Computed values

Be4ZnS5 (I-4m2) by hybrid DFT (HSE06) => calculated minimum direct band gap 4.036 eV, hole effective mass (harmonic mean over directions) 0.518 m₀
tetragonal RhTi (P4/mmm), uniaxial strain ∥ [001]: +1.5% by rSCAN (remark: doubtful: the average over energy may be far from the value at the Fermi level itself, and can even change the other way) => D(E) averaged from about 0.2 eV below to about 0.2 eV above EF 1.175 states/eV per atom
stannite CdCu2SiTe4, biaxially strained by -3% in the (100) plane by MACE-MPA-0 (machine-learned potential) => strain energy 8.606 meV/atom, mean biaxial stress (tension positive) -1.605 GPa
monoclinic PtCo2MoSi5 (Cm) by DFT (PBEsol) => cell volume per atom 14 Å^3/atom
RhSn (Pnma), +2.4% biaxial strain in the (100) plane, other dimensions held by DFT (PBEsol) => D(E) averaged from about 0.2 eV below to about 0.2 eV above EF 0.433 states/eV per atom, strain energy 15.39 meV/atom, mean biaxial stress (tension positive) 5.468 GPa
tetragonal Ta2Y3N5O2 (I4/mmm), at the lattice parameters of La3Ta2N5O2 by DFT (r2SCAN) => effective mass of electrons 0.19 m₀
thiourea (CH4N2S) (Pnma) by OFR2 => calculated VBM–CBM gap 3.5 eV
Ni3AgSn2Sb (Cm), -1.5% biaxial strain in the (100) plane by HISS => calculated VBM–CBM gap 0.0 eV